Within DFT-r2SCAN, Li3MgCd2P3 (lithium magnesium cadmium phosphide) (C2/m) is found to have a calculated bandgap of 1.4 eV.
CsZrAsS (R3m) was studied in DFT-HSE06, where its calculated bandgap equals 0.8 eV.
SiBr2F2 (Fdd2) was studied in DFT-HSE06, where its calculated bandgap equals 6.1 eV.
Li2C2O4 (Pnnm) was studied in DFT-HSE06, where its calculated bandgap equals 5.8 eV.
Within r²SCAN+D3, bromine (R-3m) is found to have a calculated bandgap of 0.0 eV.
Within DFT-r2SCAN, elpasolite-type (NH4)2NaInF6 is found to have a calculated bandgap of 6.2 eV.
Experiment gives ZrSeS (P-3m1) a band gap of 1.46 eV (single crystal, n-type, approximate). ZrSeS (P-3m1) was studied in DFT-HSE06, where its calculated bandgap equals 0.9 eV.
Within TASK, Li2ZnO2 (lithium zinc oxide) (I4_1/acd) is found to have a calculated bandgap of 3.1 eV.